{"compound": "wurtzite aluminium nitride", "system": "B_Al center, charge +1, spin 1/2, about Cs symmetry, nucleus: Al with 4 N at 1.87 to 1.90 Å, 1.9 Å from the atom with the most spin", "method": "DD-PBE0 on HSE06 geometries", "remark": "the isotropic part lacks core polarization", "a_iso(²⁷Al) [MHz]": -24.7, "²⁷Al anisotropic hyperfine constant b (A∥ = a + 2b) [MHz]": 1.38}
{"compound": "α-Al2O3", "space_group": "R-3c", "system": "As on O's site, charge 0, spin 1/2, about C2 symmetry, nucleus: Al with 5 O at 1.78 to 2.18 Å, 2.28 Å from the atom with the most spin, mean of 2 alike", "method": "HSE06", "remark": "the isotropic part lacks core polarization", "a_iso(²⁷Al) [MHz]": 69.5, "²⁷Al anisotropic hyperfine constant b (A∥ = a + 2b) [MHz]": 6.70}